First-principles data

| formula | symmetry | case | method | remark | surface energy σ [J/m2] |
|---|---|---|---|---|---|
| FeAl | Pm-3m | (110) surface, 8.2 Å film | MEAM (force field) | - | 1.67 |
| Co1 Fe1 Ni1 | Imm2 | (100) face, 3.6 Å film | SevenNet-l3i5 (machine-learned potential) | - | 2.32 |
| Ga2 N1 P1 | P3m1 | (11-20) face, 5.3 Å film | PBE | doubtful: it includes the strain energy of another functional's geometry | 0.56 |
| AuAg | R-3m | (11-20) surface, 4.4 Å film | PBE | - | 0.88 |
| PdNi5 | C2/m | (100) surface, 3.8 Å film | MEAM (force field) | - | 1.85 |
| I1 Ni2 P1 | Pmn21 | (100) face, 7.0 Å film | PBE | - | 0.08 |
| ordered In0.5Ga0.5P0.5As0.5 | Cm | (010) face, 6.2 Å film | PET-OMat-S (machine-learned potential) | - | 0.58 |
| Fe3 Sn1 | P63/mmc | (0001) face, 8.5 Å film | LDA (VWN) | doubtful: it includes the strain energy of another functional's geometry | 1.89 |